## Mg3ErTe4 (Cmmm)
PET-OMat-S (machine-learned potential) results
remark: without LO-TO splitting
ω_max(Γ): 233 1/cm

## Ti3V3MoNi (R-3)
MACE-MPA-0 (machine-learned potential) results
remark: without LO-TO splitting
ω_max(Γ): 223 1/cm